SiO2/GaN(1-100) interface, N atom (bonded to 1 Si at 1.78 Å and 3 Ga at 1.89 to 1.99 Å; 1.9 Å from the defect's centre; 0.9 Å into the GaN from the interface) at a Ga dangling bond (backed by three N) (charge +1; 1.0 Å into the GaN from the interface) in a stack; PBEsol ΔSCF on HSE06 geometries (remark: atoms' shifts narrowly missed their lab check; one small model of the interface); ΔBE(N 1s) vs. the interior average of defect-free GaN: 0.99 eV; N 1s initial-state shift with respect to the average binding energy in the interior of the GaN without the defect: 0.67 eV; N 1s core-level shift due to final-state screening, measured from the interior average of the GaN with the defect absent: 0.32 eV
monoclinic ZrO2 (P21/c), N on O's site next to Ti on Zr's site, charge -1, on the O site with 4 Zr at 2.15 to 2.27 Å, atom: N with 1 Ti at 1.94 Å and 3 Zr at 2.17 to 2.29 Å, part of the defect; r2SCAN ΔSCF (remark: such values missed their lab check); N 1s core-level shift with respect to N_O in the -1 charge state: 0.16 eV; initial-state component of the N 1s XPS chemical shift, referenced to nitrogen substituting for oxygen in the -1 charge state: 0.32 eV; final-state contribution to the N 1s core-level shift relative to N on the O site in charge state -1: -0.16 eV
α-cristobalite SiO2(101) with 4.9 single silanols per nm², N atom (in a molecule with no bond to the surface; bonded to C and W; one of 2 alike) of intact adsorbed W(NtBu)2(NMe2)2, coverage 0.61 per nm²; PBEsol ΔSCF on r2SCAN+rVV10 geometries (remark: not checked against measurements); core-level N 1s binding-energy shift (relative to N bonded to C and W in gaseous W(NtBu)2(NMe2)2): 0.57 eV
hydroxylated monoclinic HfO2(-111), with 2.3 terminal OH and 2.3 bridging OH per nm², N atom (in C6H17HfN3; bonded to 2 C and Hf, and to Hf of the surface; N-C 1.38 to 1.47 Å, N-Hf 2.25 Å, N-surface Hf 2.39 Å) of the adsorbed product of the step O-Hf(NMe2)3* + O → O-Hf(NMe2)2(NMeCH2)* + OH (earlier: Hf(NMe2)4 binds at O-H and loses NMe2 as HNMe2), coverage 0.76 per nm²; r2SCAN ΔSCF on r2SCAN+rVV10 geometries (remark: not checked against measurements; the product may have lower forms); N 1s binding energy shift relative to N bonded to 2 C and one Hf in gas-phase TDMAH: 0.63 eV; initial-state N 1s CLS vs N bonded to 2 C and Hf in Hf(NMe2)4(g): 1.81 eV; core-hole screening contribution to the N 1s core-level shift with respect to N bound to 2 C and Hf in gas-phase TDMAH: -1.18 eV
β-Si3N4(0001) surface with 6.0 OH and 6.0 NH groups per nm², N atom (in C12H33N4Zr; bonded to 2 C and Zr; one of 3 alike) of reacted Zr(NEtMe)4 (turned into C12H33N4Zr (with H from the slab, on O)), at a coverage of 0.67/nm²; PBEsol ΔSCF on r2SCAN+rVV10 geometries (remark: not checked against measurements; the surface is metastable, as it has a lower form; other products may be lower); N 1s BE shift (ref. N bonded to 2 C and Zr in TEMAZ gas): 0.04 eV
Ta2O5 (amorphous, 4.7 surface OH per nm²), N atom (in C5H16NSi, which has no bond to the surface; bonded to H, 2 C and Si; donating an H bond to O) of reacted SiMe3(NMe2) (turned into C5H16NSi (with H from the slab, with no bond to the surface)), at a coverage of 0.79/nm²; r2SCAN ΔSCF on r2SCAN+rVV10 geometries (remark: not checked against measurements; one small patch, and a learned potential made the glass; the surface is metastable, as it has a lower form; other products may be lower); XPS chemical shift of N 1s with respect to N bonded to 2 C and one Si in gaseous (dimethylamino)trimethylsilane: 2.09 eV; initial-state N 1s CLS (ref.: N bonded to 2 C and Si in gas-phase DMATMS): 3.10 eV; final-state (relaxation) part of the N 1s binding-energy shift vs N bound to 2 C and one Si in gaseous (dimethylamino)trimethylsilane: -1.01 eV
Si3N4 film on the Si(001) substrate, N atom (bonded to 3 Si at 1.71 to 1.83 Å; 3.1 Å from the defect's centre; 0.4 Å into the Si from the interface) at an N vacancy with added 2 F (charge +1; 0.2 Å into the Si from the interface) in a stack; r2SCAN ΔSCF on HSE06 geometries (remark: atoms' shifts narrowly missed their lab check; one small model of the interface); N 1s core-level shift (CLS) referenced to the same atom in the defect-free cell: 0.54 eV